{"formula": "Na4YNp3Se8", "sg": "R-3m", "xc": "r2SCAN+rVV10", "ΔE_f [eV atom⁻¹]": -1.80}
{"formula": "EuCu2SiS4", "sg": "I-42m", "xc": "r2SCAN", "ΔE_f [eV atom⁻¹]": -1.02}
{"formula": "CaRh2As2", "sg": "P4/nmm", "xc": "r2SCAN", "ΔE_f [eV atom⁻¹]": -0.84}
{"formula": "WPt12Sn3", "sg": "P4/mmm", "xc": "r2SCAN", "ΔE_f [eV atom⁻¹]": -0.32}
{"formula": "BaCe3S6", "sg": "P21/m", "xc": "r2SCAN+rVV10", "ΔE_f [eV atom⁻¹]": -2.34}
{"formula": "PbFe(TeO3)2", "sg": "C2/c", "xc": "r2SCAN+U+rVV10", "ΔE_f [eV atom⁻¹]": -1.24}
{"formula": "Mn2CrAl", "sg": "Fm-3m", "xc": "r2SCAN", "ΔE_f [eV atom⁻¹]": -0.18}
{"formula": "Mg4HfTa3N8", "sg": "R-3m", "xc": "r2SCAN", "ΔE_f [eV atom⁻¹]": -1.36}
{"formula": "HgGa2Te2S2", "sg": "C2", "xc": "r2SCAN+rVV10", "ΔE_f [eV atom⁻¹]": -0.49}
{"formula": "Hf2Co3Zn2", "sg": "C2/m", "xc": "r2SCAN", "ΔE_f [eV atom⁻¹]": -0.24}
{"formula": "V5Fe6Zn", "sg": "Immm", "xc": "r2SCAN", "ΔE_f [eV atom⁻¹]": -0.04}
{"formula": "KLaNb6Cl18", "sg": "R3", "xc": "r2SCAN+rVV10", "ΔE_f [eV atom⁻¹]": -1.86}
{"formula": "Sr2HgSbAs", "sg": "Cmc21", "xc": "r2SCAN+rVV10", "ΔE_f [eV atom⁻¹]": -1.02}
{"formula": "SrNp2F11", "sg": "Ibam", "xc": "r2SCAN+U", "ΔE_f [eV atom⁻¹]": -3.80}
{"formula": "SrPd3Ga9", "sg": "C2/m", "xc": "r2SCAN", "ΔE_f [eV atom⁻¹]": -0.40}
{"formula": "LaPdCuAl5", "sg": "Imm2", "xc": "r2SCAN", "ΔE_f [eV atom⁻¹]": -0.59}
{"formula": "Ni2Pd8Zn", "sg": "C2/m", "xc": "r2SCAN", "ΔE_f [eV atom⁻¹]": -0.12}
{"formula": "Mn", "sg": "P63/mmc", "xc": "r2SCAN", "ΔE_f [eV atom⁻¹]": 0.14, "experiment": "Mn (β, P4332): formation enthalpy = 0.021 eV/atom (298 K)"}
{"formula": "Hf2NiAs2", "sg": "P63/mmc", "xc": "r2SCAN", "ΔE_f [eV atom⁻¹]": -0.97}
{"formula": "CsTaWO6", "sg": "Imma", "xc": "r2SCAN", "ΔE_f [eV atom⁻¹]": -2.73}
{"formula": "Y5Cu2Sb", "sg": "I4/mcm", "xc": "r2SCAN", "ΔE_f [eV atom⁻¹]": -0.49}
{"formula": "SrGa2Br8", "sg": "C2/m", "xc": "r2SCAN+rVV10", "ΔE_f [eV atom⁻¹]": -1.32}
{"formula": "Sc2MgCu", "sg": "P4/mmm", "xc": "r2SCAN", "ΔE_f [eV atom⁻¹]": -0.15}
{"formula": "SrCu3Zn", "sg": "Imma", "xc": "r2SCAN", "ΔE_f [eV atom⁻¹]": -0.08}